NaMo3S3 (space group P6_3/m) / r²SCAN / mean Bader basin volume V_Bader of Na: 10.4 Å3 / mean Bader basin volume V_Bader of Mo: 14.1 Å3 / mean Bader basin volume V_Bader of S: 27.9 Å3
BaAg5Sn7 (space group Imm2) / r²SCAN / mean Bader basin volume V_Bader of Ba: 27.1 Å3 / mean Bader basin volume V_Bader of Ag: 20.8 Å3 / mean Bader basin volume V_Bader of Sn: 26.4 Å3
Cd4BeS5 (space group I-4) / r²SCAN / mean Bader basin volume V_Bader of Cd: 20.2 Å3 / mean Bader basin volume V_Bader of Be: 2.1 Å3 / mean Bader basin volume V_Bader of S: 28.7 Å3
CaMnOS (space group Pnma) / r²SCAN / mean Bader basin volume V_Bader of Ca: 12.9 Å3 / mean Bader basin volume V_Bader of Mn: 13.1 Å3 / mean Bader basin volume V_Bader of O: 16.2 Å3 / mean Bader basin volume V_Bader of S: 30.2 Å3
Ba2YTaO6 (space group C2/m) / r²SCAN / mean Bader basin volume V_Bader of Ba: 22.9 Å3 / mean Bader basin volume V_Bader of Y: 11.9 Å3 / mean Bader basin volume V_Bader of Ta: 8.9 Å3 / mean Bader basin volume V_Bader of O: 14.1 Å3
RuSn (space group Pm-3m) / r²SCAN / mean Bader basin volume V_Bader of Ru: 17.5 Å3 / mean Bader basin volume V_Bader of Sn: 15.5 Å3
Ta4MoC4 (space group I4/m) / r²SCAN / mean Bader basin volume V_Bader of Ta: 11.9 Å3 / mean Bader basin volume V_Bader of Mo: 15.5 Å3 / mean Bader basin volume V_Bader of C: 11.0 Å3
Zr2IrAu (space group P4/mmm) / r²SCAN / mean Bader basin volume V_Bader of Zr: 13.8 Å3 / mean Bader basin volume V_Bader of Ir: 22.9 Å3 / mean Bader basin volume V_Bader of Au: 24.0 Å3